crystal & space group & case & functional & remark & result \\
\hline
HfO2 & Pca21 & C on O's site next to F on O's site, charge 0, spin 1/2, on the O site with 3 Hf at a mean 2.10 Å and the O site with 4 Hf at a mean 2.18 Å, about C1 symmetry, nucleus: O with 3 Hf at 2.07 to 2.12 Å, 4.27 Å from the atom with the most spin & PBEsol on HSE06 geometries & this charge is never the stable one; the electron may be partly the host's own & Fermi contact hyperfine coupling a$_{iso}$ of ¹⁷O -9.47 MHz; uniaxial hyperfine constant b of the oxygen-17 nucleus (A∥ = a + 2b) -3.60 MHz; ¹⁷O quadrupole coupling constant 1.62 MHz; integrated spin magnetization in the atom's Voronoi volume 0.022 electrons \\
α-Al$_2$O$_3$ & - & Zn on the Al site adjacent to a vacancy on the O sublattice, charge +2, spin 1/2, about C1 symmetry, nucleus: O with 3 Al at 1.87 to 2.02 Å and 1 Zn at 2.00 Å, with the most spin & r2SCAN on HSE06 geometries & in a test radical the isotropic part was over 25% off the all-electron value & Fermi contact hyperfine coupling a$_{iso}$ of ¹⁷O -33.0 MHz; uniaxial hyperfine constant b of the oxygen-17 nucleus (A∥ = a + 2b) -29.0 MHz \\